Simulation summary

We ran r²SCAN on Nb$_4$FeGe$_3$ in I4/mcm and found that its V$_{zz}$ at the Nb nucleus is 3.59 ×10²¹ V/m², its asymmetry parameter η of the Nb EFG tensor is 0.15, its absolute value of the nuclear quadrupole coupling constant of niobium is 27.8 MHz, its max. NQR freq. (Nb) is 4.63 MHz, its V$_{zz}$ at the Fe nucleus is -4.97 ×10²¹ V/m² and its asymmetry parameter η of the Fe EFG tensor is 0.00.
We ran r²SCAN on Y$_5$HfRh$_6$ in Immm and found that its V$_{zz}$ at the Hf nucleus is 1.93 ×10²¹ V/m², its asymmetry parameter η of the Hf EFG tensor is 0.47, its absolute value of the nuclear quadrupole coupling constant of hafnium is 157 MHz and its max. NQR freq. (Hf) is 32.9 MHz.
When SrLa2SnN4 in Cmcm is calculated with r²SCAN, the V$_{zz}$ at the Sr nucleus is 1.44 ×10²¹ V/m², the asymmetry parameter η of the Sr EFG tensor is 0.36, the absolute value of the nuclear quadrupole coupling constant of strontium is 10.6 MHz, the max. NQR freq. (Sr) is 1.75 MHz, the V$_{zz}$ at the La nucleus is 7.65 ×10²¹ V/m² and the asymmetry parameter η of the La EFG tensor is 0.00.
We ran r²SCAN on MgCuZn in P$\bar{4}$m2 and found that its V$_{zz}$ at the Cu nucleus is -3.88 ×10²¹ V/m², its asymmetry parameter η of the Cu EFG tensor is 0.11, its absolute value of the nuclear quadrupole coupling constant of copper is 20.6 MHz, its max. NQR freq. (Cu) is 10.3 MHz, its V$_{zz}$ at the Zn nucleus is -3.51 ×10²¹ V/m² and its asymmetry parameter η of the Zn EFG tensor is 0.22.